First-principles data

[r²SCAN+rVV10] substrate-free HfO2 film with a thickness of 8 cation layers, cut parallel to the (101) plane of the polar Pca21 crystal, bulk P ∥ c, 1×2 cell, 3 × [OH⁻(ads) on the +P face, H⁺(ads) on the −P face] per 73 Å² cell (remark: the same calculation in HSE06 missed its lab check; sensitive to the arrangement of H; the k-mesh can miss a band edge): bulk-referenced ionization potential of the positively polarized surface = 6.62 eV, E_vac − E_VBM(bulk) at the negative polar surface = 5.79 eV
[r²SCAN+rVV10] substrate-free ZrO2 film with a thickness of 8 cation layers, cut parallel to the (110) plane of the polar Pca21 crystal, polar axis along c, clean surfaces (remark: the same calculation in HSE06 missed its lab check; the k-mesh can miss a band edge): ionization energy from the bulk VBM averaged over both surfaces = 6.11 eV
[one-shot HSE06 on r²SCAN+rVV10 orbitals and geometries] a free-standing (010) film of 6 cation layers cut from monoclinic (P21/c) Hf0.5Zr0.5O2, Hf and Zr in alternate planes, with 1 × (O added as a peroxide) on each face per 27 Å² cell (remark: this method missed its lab check; the k-mesh can miss a band edge): ionization energy from the bulk VBM averaged over both surfaces = 8.86 eV
[one-shot HSE06 on r²SCAN+rVV10 orbitals and geometries] a free-standing (01-12) film of 8 cation layers cut from α (corundum, R-3c) Ga2O3, indexed on a 5.0 × 5.0 × 13.4 Å cell, with 1 H2O taken up on each face per 27 Å² cell (remark: not checked against measurements; sensitive to the arrangement of H; the k-mesh can miss a band edge): VBM depth below the mean vacuum level of the two faces = 7.58 eV, electron affinity χ (two-surface average) = 3.25 eV, theoretical band gap (counting any surface states) = 4.32 eV
[r²SCAN+rVV10] free-standing (100)-cut slab of Pbca TiO2 (brookite) containing 6 layers of metal atoms, Miller indices referred to a 9.2 × 5.4 × 5.1 Å cell, under -2% biaxial strain, clean surfaces (remark: the same calculation in HSE06 missed its lab check; the k-mesh can miss a band edge): ionization energy from the bulk VBM averaged over both surfaces = 7.93 eV
[one-shot HSE06 on r²SCAN+rVV10 orbitals and geometries] a free-standing (100) film of 8 cation layers cut from body-centred tetragonal (P42/mnm) GaN, indexed on a 5.5 × 5.5 × 3.2 Å cell, bare (remark: this method missed its lab check; the k-mesh can miss a band edge): ionization energy from the bulk VBM averaged over both surfaces = 6.48 eV
[one-shot HSE06 on r²SCAN+rVV10 orbitals and geometries] substrate-free film of 10 cation layers cut parallel to (11-20) from a wurtzite-type ZnO crystal (P63mc), HF uptake: 1 per 29 Å² per face (remark: not checked against measurements; sensitive to the arrangement of H; the k-mesh can miss a band edge): VBM depth below the mean vacuum level of the two faces = 8.21 eV, electron affinity χ (two-surface average) = 5.34 eV, theoretical band gap (counting any surface states) = 2.86 eV
[r²SCAN+rVV10] unsupported MgO(110) film (NaCl structure, Fm-3m, 10 cation layers), 2×2 cell, with 1 × (O replaced by 2 Cl) on each face per 50 Å² cell (remark: not checked against measurements; the k-mesh can miss a band edge): VBM depth below the mean vacuum level of the two faces = 6.71 eV, electron affinity χ (two-surface average) = 3.17 eV, theoretical band gap (counting any surface states) = 3.53 eV
[r²SCAN+rVV10] a free-standing (001) film of 6 cation layers cut from θ (C2/m) Al2O3, indexed on a 11.8 × 2.9 × 5.6 Å cell, 2×1 cell, with 5 H2O taken up on each face per 34 Å² cell (remark: not checked against measurements; some molecules are loosely bound and turn easily; sensitive to the arrangement of H; the k-mesh can miss a band edge): VBM depth below the mean vacuum level of the two faces = 6.43 eV, electron affinity χ (two-surface average) = 0.94 eV, theoretical band gap (counting any surface states) = 5.49 eV
[r²SCAN+rVV10] substrate-free Hf0.5Zr0.5O2 film with a thickness of 6 cation layers, cut parallel to the (100) plane of the polar Pca21 crystal, polar axis c, Hf and Zr in alternate planes, 1×2 cell, bare, doped with 2 Gd for Hf and 1 O vacancy per 51 Å² cell, dopants in the second cation layer at the face with the lower vacuum level before doping (remark: not checked against measurements; the doped film is only metastable; the k-mesh can miss a band edge; 4f levels left out): ionisation energy (face with the higher vacuum level before doping) = 7.58 eV, ionisation energy (face with the lower vacuum level before doping) = 7.00 eV, electron affinity (face with the higher vacuum level before doping) = 3.91 eV, electron affinity (face with the lower vacuum level before doping) = 3.33 eV, theoretical band gap (counting any surface states) = 3.67 eV